Simulation summary

Compound, Space group, Case, Theory, Result
Li2Cd2O3, C2/m, -, DFT-r2SCAN, shear modulus μ 40 GPa; Young's modulus 102 GPa
Tl2GeS3, P-1, "temperature: 600, carriers: holes, doping: 19", DFT-r2SCAN, "AMSET hole mobility along the second-best axis at 600 K 2 cm² V⁻¹ s⁻¹; polar optical phonon (POP) fraction of intrinsic hole scattering at 600 K 97 %; Fröhlich scattering rate for holes in the pristine material at 600 K 558.6 per ps; hole mobility at p = 10¹⁹ cm⁻³ and 600 K (AMSET) 2 cm² V⁻¹ s⁻¹; p-type conductivity at p = 10¹⁹ cm⁻³ and 600 K (AMSET) 4 S/cm; p-type PF_max (AMSET, best axis, 600 K) 8.5 μW/(cm K²)"
Ti3GeO8, Amm2, -, DFT-r2SCAN, static εr 74.0
Sc5CCl8, C2/m, -, DFT-r2SCAN, "ρ(300 K) for 8 nm × 8 nm wire (r2SCAN, SOC-corrected where applicable) 39.2 μΩ cm; Drude momentum relaxation time of electrons at 300 K in r2SCAN, with any spin-orbit coupling correction included 13.2 fs; electrical resistivity due to phonon scattering at 77 K in the Ziman approximation, using r2SCAN with any correction for spin-orbit interaction 14.10 μΩ cm; Drude plasma energy at the r2SCAN level, with any correction for the spin-orbit interaction 1.93 eV; temperature coefficient of resistivity (TCR) due to electron-phonon scattering at 300 K 0.376 % per K; ρ_max/ρ_min over directions (r2SCAN, SOC-corrected where applicable) 82.47"